First-principles data

| Crystal | Symmetry | Case | Theory | Remark | Result |
|---|---|---|---|---|---|
| MgO | Fm-3m | Mn on Mg's site, charge +2, spin 3/2, about Oh symmetry, nucleus: Mg with 6 O at 2.06 to 2.13 Å, 3.0 Å from the atom with the most spin, mean of 12 alike | r2SCAN on HSE06 geometries | - | quadrupole coupling eQVzz/h of ²⁵Mg -2.03 MHz; net spin on the atom (in its Voronoi cell) 0.002 electrons |
| 3C-SiC | F-43m | Mg on Si's site, 3C polytype, charge 0, spin 1, about C3v symmetry, nucleus: Mg with 4 C at 2.04 to 2.14 Å, part of the defect, 2.13 Å from the atom with the most spin | DD-PBE0 on HSE06 geometries | - | quadrupole coupling eQVzz/h of ²⁵Mg -16.8 MHz; net spin on the atom (in its Voronoi cell) 0.098 electrons |
| alpha-alumina | No. 167 | Zn substitutional on Al paired with a Mg substitutional on Al, charge 0, spin 1, about C1 symmetry, nucleus: Mg with 6 O at 1.93 to 2.07 Å, part of the defect, 1.99 Å from the atom with the most spin | r2SCAN on HSE06 geometries | - | quadrupole coupling eQVzz/h of ²⁵Mg -4.07 MHz; net spin on the atom (in its Voronoi cell) -0.004 electrons |
| wurtzite aluminum nitride | - | Zr substitutional on Al paired with a Mg substitutional on Al, charge +1, spin 1/2, about Cs symmetry, nucleus: Mg with 4 N at 1.99 to 2.18 Å, part of the defect, 2.18 Å from the atom with the most spin | r2SCAN on HSE06 geometries | - | quadrupole coupling eQVzz/h of ²⁵Mg 17.0 MHz; net spin on the atom (in its Voronoi cell) 0.024 electrons |
| bixbyite indium oxide | No. 206 | Ti substitutional on In paired with a Mg substitutional on In, charge +1, spin 1/2, on the In site with 6 O at a mean 2.18 Å and the In site with 6 O at a mean 2.19 Å, about C1 symmetry, nucleus: Mg with 6 O at 2.07 to 2.48 Å, part of the defect, 2.48 Å from the atom with the most spin | HSE06 hybrid DFT | a lower, rearranged state exists | quadrupole coupling eQVzz/h of ²⁵Mg 7.62 MHz; field-gradient asymmetry η 0.44; net spin on the atom (in its Voronoi cell) -0.002 electrons |
| low quartz (silica) | - | Mg substitutional on Si paired with a Mg substitutional on Si, charge -1, spin 1/2, about C1 symmetry, nucleus: Mg with 4 O at 1.83 to 2.25 Å, part of the defect, 2.25 Å from the atom with the most spin | DD-PBE0 on HSE06 geometries | - | quadrupole coupling eQVzz/h of ²⁵Mg 19.3 MHz; net spin on the atom (in its Voronoi cell) -0.003 electrons |
| beta-silicon nitride | No. 176 | Mg substitutional on Si paired with a Hf substitutional on Si, charge -1, spin 1/2, about Cs symmetry, nucleus: Mg with 4 N at 1.90 to 2.01 Å, part of the defect, 2.01 Å from the atom with the most spin | PBEsol on HSE06 geometries | the sign means little, as η is near 1 | quadrupole coupling eQVzz/h of ²⁵Mg 12.1 MHz |
| c-boron nitride | - | Si substitutional on B paired with a Mg substitutional on B, charge +1, spin 1/2, about Cs symmetry, nucleus: Mg with 4 N at 1.82 to 1.85 Å, part of the defect, 1.84 Å from the atom with the most spin | DD-PBE0 on HSE06 geometries | - | quadrupole coupling eQVzz/h of ²⁵Mg 12.8 MHz; net spin on the atom (in its Voronoi cell) 0.030 electrons |
| β-Ga2O3 | C2/m | Mg on Ga's site next to Mg on Ga's site, charge 0, spin 1, on the Ga site with 4 O at a mean 1.84 Å and the Ga site with 6 O at a mean 2.00 Å, about C1 symmetry, nucleus: Mg with 6 O at 2.01 to 2.13 Å, part of the defect, 2.08 Å from the atom with the most spin | DD-PBE0 on HSE06 geometries | - | quadrupole coupling eQVzz/h of ²⁵Mg -4.56 MHz; net spin on the atom (in its Voronoi cell) -0.004 electrons |
| diamond (carbon) | - | S on a lattice site paired with Mg on a lattice site, charge +1, spin 1/2, about C3v symmetry, nucleus: Mg with 9 C at 1.82 to 2.24 Å and 1 S at 2.16 Å, part of the defect, 1.82 Å from the atom with the most spin | HSE06 hybrid DFT | - | quadrupole coupling eQVzz/h of ²⁵Mg 24.6 MHz; field-gradient asymmetry η 0.00; net spin on the atom (in its Voronoi cell) 0.055 electrons; net s spin on the atom (in its PAW sphere) 0.033 electrons; net p spin on the atom (in its PAW sphere) 0.004 electrons; net d spin on the atom (in its PAW sphere) 0.014 electrons |